Computed values

an O vacancy with added F near the interface of amorphous SiO2 on amorphous InGaZnO4, 0.1 Å into the amorphous SiO2 from interface 2 by HSE06 (remark: one site in one model; a metastable level; the glass itself may hold the carrier; this method missed its lab check) -> 0/-1 trap level above the valence band edge of amorphous InGaZnO4 2.33 eV
an O vacancy with added Se near the interface of amorphous Al2O3 on amorphous InGaZnO4, 0.2 Å into the amorphous InGaZnO4 from interface 1 by HSE06 (remark: one site in one model; one charge is only metastable; the glass itself may hold the carrier; includes a wider rearrangement of the stack; its depth differs with its charge; this method missed its lab check) -> +2/+1 trap level above the valence band edge of amorphous InGaZnO4 2.78 eV